[PBEsol] CaCl6LaNa [P3]: volume = 22.9 Å3/atom
[MACE-MPA-0 (machine-learned potential)] CaRuSi2Zn [I-4m2]: compression modulus = 109 GPa
[HSE06] Al2GaB2P5 [Cm], +4.5% uniaxial strain along [010]: lowest zone-centre optic mode frequency (negative when imaginary) = 113.0 1/cm
[AM05] Pb2S3Sn [Immm], +1% (010) biaxial strain: volume = 26.2 Å3/atom
[DD-PBE0+SOC] B2F2O2PbS [Cm]: calculated band gap = 4.08 eV
[MACE-MPA-0 (machine-learned potential)] K3NaMoWO8 [P3m1], -0.5% uniaxial strain along [11-20] (remark: doubtful: the cells may differ in a second way, such as a distortion that only some of them made, so their differences needn't come from the stated change; without LO-TO splitting): ω_max(Γ) = 884 1/cm
[PBEsol] In3Ru [P4_2/mnm] (remark: without LO-TO splitting): ω_max(Γ) = 249 1/cm
[PBEsol] BiP2SeY4 [P2/m] (remark: without LO-TO splitting): ω_max(Γ) = 298 1/cm